According to DFT (r2SCAN), the lead tin arsenide Pb2SnAs2 [R-3m, rhombohedral] has a transport spin polarisation P_t (negative for minority spin) of 0.00 %, a lowest plasma frequency ω_p along any direction of 3.56 eV, a largest principal plasma frequency of 4.66 eV, a resistivity scaling figure of merit ρ_0 × λ of 28.4 10⁻¹⁶ Ω m², a best-axis ρλ product of 22.2 10⁻¹⁶ Ω m² and a ρλ along the worst axis of 32.9 10⁻¹⁶ Ω m².

At the DFT (r2SCAN) level, the strontium zinc germanide SrZn4Ge [P-6m2, hexagonal] shows a transport spin polarisation P_t (negative for minority spin) of 0.00 %, a lowest plasma frequency ω_p along any direction of 4.99 eV, a largest principal plasma frequency of 6.13 eV, a resistivity scaling figure of merit ρ_0 × λ of 15.4 10⁻¹⁶ Ω m², a best-axis ρλ product of 12.9 10⁻¹⁶ Ω m² and a ρλ along the worst axis of 17.1 10⁻¹⁶ Ω m².

According to DFT (r2SCAN), the Au-In-Ga compound Au2In3Ga [P-4m2, tetragonal] has a transport spin polarisation P_t (negative for minority spin) of 0.00 %, a lowest plasma frequency ω_p along any direction of 7.19 eV, a largest principal plasma frequency of 7.24 eV, a resistivity scaling figure of merit ρ_0 × λ of 12.2 10⁻¹⁶ Ω m², a best-axis ρλ product of 12.1 10⁻¹⁶ Ω m² and a ρλ along the worst axis of 12.7 10⁻¹⁶ Ω m².

At the r2SCAN+rVV10 level, the hafnium beryllium arsenide HfBeAs [P-6m2, hexagonal] shows a transport spin polarisation P_t (negative for minority spin) of 0.00 %, a Fermi velocity (RMS average) of 6.95 10⁵ m/s, a lowest plasma frequency ω_p along any direction of 6.44 eV, a resistivity scaling figure of merit ρ_0 × λ of 7.5 10⁻¹⁶ Ω m², a best-axis ρλ product of 5.9 10⁻¹⁶ Ω m² and a ρλ along the worst axis of 8.6 10⁻¹⁶ Ω m².

According to r2SCAN+rVV10, the Au-Zn compound Au2Zn3 [P-3m1, trigonal] has a transport spin polarisation P_t (negative for minority spin) of 0.00 %, a Fermi velocity (RMS average) of 11.59 10⁵ m/s, a lowest plasma frequency ω_p along any direction of 7.21 eV, a resistivity scaling figure of merit ρ_0 × λ of 9.9 10⁻¹⁶ Ω m², a best-axis ρλ product of 9.5 10⁻¹⁶ Ω m² and a ρλ along the worst axis of 10.8 10⁻¹⁶ Ω m².

According to DFT (r2SCAN), the bismuth gallium oxide BiGa2O6 [P4_2/mnm, tetragonal] has a transport spin polarisation P_t (negative for minority spin) of -99 %, a lowest plasma frequency ω_p along any direction of 0.68 eV, a largest principal plasma frequency of 1.37 eV, a resistivity scaling figure of merit ρ_0 × λ of 44.0 10⁻¹⁶ Ω m², a best-axis ρλ product of 34.0 10⁻¹⁶ Ω m² and a ρλ along the worst axis of 106.7 10⁻¹⁶ Ω m².

At the DFT (r2SCAN) level, the silver cadmium silicide Ag5CdSi [P4/mmm, tetragonal] shows a transport spin polarisation P_t (negative for minority spin) of 0.00 %, a lowest plasma frequency ω_p along any direction of 6.79 eV, a largest principal plasma frequency of 7.21 eV, a resistivity scaling figure of merit ρ_0 × λ of 10.9 10⁻¹⁶ Ω m², a best-axis ρλ product of 10.4 10⁻¹⁶ Ω m² and a ρλ along the worst axis of 12.0 10⁻¹⁶ Ω m².

At the DFT (r2SCAN) level, the vanadium zinc carbide V3ZnC2 [P6_3/mmc, hexagonal] shows a transport spin polarisation P_t (negative for minority spin) of 0.00 %, a lowest plasma frequency ω_p along any direction of 1.80 eV, a largest principal plasma frequency of 2.84 eV, a resistivity scaling figure of merit ρ_0 × λ of 19.3 10⁻¹⁶ Ω m², a best-axis ρλ product of 15.7 10⁻¹⁶ Ω m² and a ρλ along the worst axis of 35.3 10⁻¹⁶ Ω m².

According to DFT (r2SCAN), YScPo2 [P-3m1] has a transport spin polarisation P_t (negative for minority spin) of 0.00 %, a lowest plasma frequency ω_p along any direction of 2.23 eV, a largest principal plasma frequency of 3.68 eV, a resistivity scaling figure of merit ρ_0 × λ of 25.1 10⁻¹⁶ Ω m², a best-axis ρλ product of 15.2 10⁻¹⁶ Ω m² and a ρλ along the worst axis of 37.1 10⁻¹⁶ Ω m².

According to DFT (r2SCAN), ReRuB4 [P-6m2] has a transport spin polarisation P_t (negative for minority spin) of 0.00 %, a lowest plasma frequency ω_p along any direction of 3.59 eV, a largest principal plasma frequency of 5.05 eV, a resistivity scaling figure of merit ρ_0 × λ of 16.9 10⁻¹⁶ Ω m², a best-axis ρλ product of 13.5 10⁻¹⁶ Ω m² and a ρλ along the worst axis of 19.2 10⁻¹⁶ Ω m².

At the DFT (r2SCAN) level, the calcium titanium niobium oxide Ca2TiNbO6 [P2_1/c, monoclinic] shows a transport spin polarisation P_t (negative for minority spin) of 0.00 %, a lowest plasma frequency ω_p along any direction of 3.07 eV, a largest principal plasma frequency of 3.30 eV, a resistivity scaling figure of merit ρ_0 × λ of 20.1 10⁻¹⁶ Ω m², a best-axis ρλ product of 18.8 10⁻¹⁶ Ω m² and a ρλ along the worst axis of 21.4 10⁻¹⁶ Ω m².

According to r2SCAN+rVV10, the Mg-Au-Ga compound MgAuGa [P-62m, hexagonal] has a transport spin polarisation P_t (negative for minority spin) of 0.00 %, a Fermi velocity (RMS average) of 9.37 10⁵ m/s, a lowest plasma frequency ω_p along any direction of 5.62 eV, a resistivity scaling figure of merit ρ_0 × λ of 14.2 10⁻¹⁶ Ω m², a best-axis ρλ product of 12.0 10⁻¹⁶ Ω m² and a ρλ along the worst axis of 15.7 10⁻¹⁶ Ω m².

At the r2SCAN+rVV10 level, KAu11Ga20 [P4mm] shows a transport spin polarisation P_t (negative for minority spin) of 0.00 %, a Fermi velocity (RMS average) of 8.43 10⁵ m/s, a resistivity scaling figure of merit ρ_0 × λ of 16.0 10⁻¹⁶ Ω m², a best-axis ρλ product of 11.7 10⁻¹⁶ Ω m² and a largest principal plasma frequency of 6.10 eV.

According to DFT (r2SCAN), the platinum silicide Pt3Si4 [Pnma, orthorhombic] has a transport spin polarisation P_t (negative for minority spin) of 0.00 %, a lowest plasma frequency ω_p along any direction of 2.81 eV, a largest principal plasma frequency of 4.30 eV, a resistivity scaling figure of merit ρ_0 × λ of 25.4 10⁻¹⁶ Ω m², a best-axis ρλ product of 16.7 10⁻¹⁶ Ω m² and a ρλ along the worst axis of 39.4 10⁻¹⁶ Ω m².

According to DFT (r2SCAN), the tin niobium selenide SnNb6Se8 [P-3, trigonal] has a transport spin polarisation P_t (negative for minority spin) of 0.00 %, a lowest plasma frequency ω_p along any direction of 0.45 eV, a largest principal plasma frequency of 3.19 eV, a resistivity scaling figure of merit ρ_0 × λ of 60.3 10⁻¹⁶ Ω m², a best-axis ρλ product of 21.2 10⁻¹⁶ Ω m² and a ρλ along the worst axis of 780.3 10⁻¹⁶ Ω m².

At the DFT (r2SCAN) level, ScNb [Pm-3m] shows a transport spin polarisation P_t (negative for minority spin) of 0.00 %, a lowest plasma frequency ω_p along any direction of 5.14 eV, a largest principal plasma frequency of 5.14 eV, a resistivity scaling figure of merit ρ_0 × λ of 9.2 10⁻¹⁶ Ω m², a best-axis ρλ product of 9.2 10⁻¹⁶ Ω m² and a ρλ along the worst axis of 9.2 10⁻¹⁶ Ω m².